Calculated properties

* CuNi$_{2}$Ge$_{4}$(10-11) slab [R-3m, rhombohedral], film 9.8 angstroms in thickness: DFT-r2SCAN work function φ 4.76 eV
* MnTaTe$_{2}$, neutral Te vacancy (4-fold site) in a sheet, 32 atoms/cell: DFT-r2SCAN (remark: doubtful) work function φ 4.45 eV
* CaAs(10-10) slab [P-62m, hexagonal], film 18.0 angstroms in thickness: DFT-PBEsol work function φ 3.11 eV
* Pd4Cu3Al2 [P-3m1], (11-20) surface, 8.4 Å film: DFT-PBEsol work function φ 4.80 eV
* Y$_{2}$Mg$_{6}$Ca(10-10) slab [P6/mmm, hexagonal], film 15.6 angstroms in thickness: DFT-HSE06 work function φ 3.77 eV
* Y3Zn2Ga [P4/mmm], (110) surface, 9.9 Å film: WC work function φ 2.93 eV
* Ni$_{2}$Pt$_{2}$CoMn(0 0 1) slab [P2/m, monoclinic], film 6.3 angstroms in thickness: DFT-PBEsol work function φ 5.10 eV
* CuPdLa$_{2}$Ge$_{2}$(11-20) slab [P-6m2, hexagonal], film 6.4 angstroms in thickness: DFT-PBEsol work function φ 3.68 eV
* TiCoNi2Al2, (010) film, about 12 Å thick (on the ordered crystal's own axes): MS1 work function φ 4.86 eV
* VTaSi(0 0 1) slab [Pnma, orthorhombic], film 15.7 angstroms in thickness: DFT-r2SCAN work function φ 4.38 eV
* GaYI [P-3m1, trigonal], freestanding sheet, 2L: r2SCAN+D3(BJ) work function φ 4.14 eV
* Mg$_{2}$BaGe$_{2}$, slab model of the (100) surface, thickness ≈ 9 Å: DFT-r2SCAN work function φ 3.09 eV